{"formula": "FeLiP", "sg": "#62", "xc": "r2SCAN", "total magnetic moment per atom [Bohr magnetons per atom]": 0.00}
{"formula": "AgBiCr2O6", "sg": "R3", "case": "transition: Curie", "xc": "r2SCAN linear response, mean field", "linear-response mean-field estimate of the Curie point [K]": 436}
{"formula": "Hf2LaKS6", "sg": "#162", "xc": "r2SCAN", "total magnetic moment per atom [Bohr magnetons per atom]": 0.00}
{"formula": "Sc4BCl5", "sg": "C2/m", "xc": "PBEsol", "volume [Å³ per atom]": 19.8}
{"formula": "Li3Fe2GaO6", "sg": "P-3m1", "xc": "r2SCAN+U", "volume [Å³ per atom]": 9.0}
{"formula": "WBO4", "sg": "#141", "xc": "r2SCAN", "ΔE_f [eV per atom]": -2.26}
{"formula": "RuCl2F2", "sg": "#14", "xc": "r2SCAN+rVV10", "theoretical density [g cm⁻³]": 3.98, "energy relative to competing phases [meV per atom]": 55, "atomisation energy per atom [eV per atom]": 3.58}
{"formula": "Mn3Re", "sg": "#223", "xc": "PBE", "modulus of rigidity (G) [GPa]": 93, "Young's modulus [GPa]": 242}
{"formula": "Pt3Se2Br2", "sg": "Immm", "xc": "HSE06", "calculated bandgap [eV]": 1.38}
{"formula": "Ti3GdCaN5", "sg": "#160", "xc": "r2SCAN", "calculated bandgap [eV]": 0.00}
{"formula": "alpha-boron suboxide", "xc": "HSE06", "calculated minimum direct band gap [eV]": 2.81}
{"formula": "Li3NbO4", "sg": "P2/c", "case": "compare: structure", "xc": "RPBE against the same structure", "RPBE energy above the lower-energy polymorph in the attempt's report [meV per atom]": 4}
{"formula": "NiIr2Si", "sg": "#62", "xc": "r2SCAN", "theoretical density [g cm⁻³]": 15.06, "atomisation energy per atom [eV per atom]": 6.30, "total density of states (TDOS) at E_F [per eV per atom]": 0.274}
{"formula": "EuBa2I4Cl2", "sg": "#9", "xc": "PBE", "volume [Å³ per atom]": 46.7}
{"formula": "Ni2MnTa", "sg": "#119", "xc": "PBE", "volume [Å³ per atom]": 13.0}
{"formula": "sodium barium orthovanadate", "sg": "#1", "xc": "r2SCAN+U", "volume [Å³ per atom]": 15.5}
{"formula": "CoTa3B6", "sg": "#38", "xc": "PBE", "theoretical density [g cm⁻³]": 11.69, "energy relative to competing phases [meV per atom]": 33, "atomisation energy per atom [eV per atom]": 7.32, "total density of states (TDOS) at E_F [per eV per atom]": 0.23}
{"formula": "KMnCl3", "sg": "Pnma", "xc": "r2SCAN+U+rVV10", "volume [Å³ per atom]": 23.9}
{"formula": "AgTlF4", "sg": "#141", "xc": "r2SCAN", "total magnetic moment per atom [Bohr magnetons per atom]": 0.00}
{"formula": "SnNi2S2", "sg": "#60", "xc": "r2SCAN", "calculated bandgap [eV]": 0.00}
{"formula": "Ca2Ag(PO4)2", "sg": "P-1", "xc": "r2SCAN", "volume [Å³ per atom]": 13.4}
{"formula": "CaIrNbO6", "sg": "P21", "xc": "r2SCAN+rVV10", "theoretical density [g cm⁻³]": 6.27, "energy relative to competing phases [meV per atom]": 87, "atomisation energy per atom [eV per atom]": 5.97, "total density of states (TDOS) at E_F [per eV per atom]": 0.26}
{"formula": "BeMgRb2F6", "sg": "#225", "xc": "HSE06", "calculated minimum direct band gap [eV]": 9.79}
{"formula": "CoNiLaBaO6", "sg": "#148", "xc": "r2SCAN+U", "volume [Å³ per atom]": 12.2}
{"formula": "iron(II,III) sulfide", "sg": "#121", "xc": "r2SCAN", "theoretical density [g cm⁻³]": 3.46, "energy relative to competing phases [meV per atom]": 37, "atomisation energy per atom [eV per atom]": 4.20, "expt.": "Fe3S4 (Fd-3m): density 4.079 g/cm³ (300 K)"}
{"formula": "V2CsHS2", "sg": "#123", "xc": "r2SCAN+rVV10", "volume [Å³ per atom]": 18.9}
{"formula": "CoFe2Se4", "sg": "C2/m", "xc": "r2SCAN", "remark": "the magnetic order is undecided", "Fermi-level spin polarization magnitude [%]": 34}
{"formula": "Ca2SiB2O7", "sg": "#113", "xc": "HSE06", "ΔE_f [eV per atom]": -2.95}
{"formula": "Nb4Ba3O12", "sg": "#99", "xc": "r2SCAN", "volume [Å³ per atom]": 14.0}
{"formula": "Pd9Fe2Li9", "sg": "#99", "xc": "r2SCAN", "theoretical density [g cm⁻³]": 7.14, "energy relative to competing phases [meV per atom]": 36, "atomisation energy per atom [eV per atom]": 3.36, "total density of states (TDOS) at E_F [per eV per atom]": 0.36}
{"formula": "Ni4NaP2", "sg": "#136", "xc": "r2SCAN+rVV10", "volume [Å³ per atom]": 12.1}
{"formula": "ZnMg2Sb2", "sg": "#156", "xc": "r2SCAN+rVV10", "theoretical density [g cm⁻³]": 4.86, "energy relative to competing phases [meV per atom]": 12, "atomisation energy per atom [eV per atom]": 2.51}